{"compound": "LiZn2AlSe4", "space_group": "I-42m", "method": "r²SCAN", "lowest E_f (antisite pair) [eV]": 0.27}
{"compound": "IrSi2", "space_group": "Fm-3m", "method": "r²SCAN", "ρ [g cm⁻³]": 9.02, "E_hull (compound itself excluded from the hull) [meV atom⁻¹]": 58, "cohesive energy (E_coh) [eV/atom]": 6.02, "total DOS at the Fermi energy [per eV per atom]": 0.31}
{"compound": "MnCoGa", "space_group": "P-3m1", "method": "r²SCAN", "volume per atom [Å^3/atom]": 12.7}
{"compound": "Ta4SiC2(130) surface", "space_group": "Cmcm", "method": "BEEF-vdW, on RPBE's structures", "ΔE_CO* (BEEF-vdW) [eV]": -1.53}